Compound & Symmetry & Case & Functional & Remark & Result \\
\hline
tetragonal silver indium diselenide & - & substitutional Pb on the Ag site (Pb_Ag), on 1 of 8 sublattice sites & LAK & doubtful: it includes the strain energy of another functional's geometry & ΔE_sub 0.7 eV \\
TaMoS2Se2 & R3m, No. 160 & substitutional P on the Se site (P_Se) (next to 3 Mo), on 1 of 8 sublattice sites & PBE+D3(BJ) & - & unit-cell parameter a 3.293 angstrom; cell parameter along the c axis 35.87 angstrom; avg. dopant–NN distance (3 neighbors) 2.441 angstrom; atomic volume change ΔΩ/Ω_0 -1.279 % \\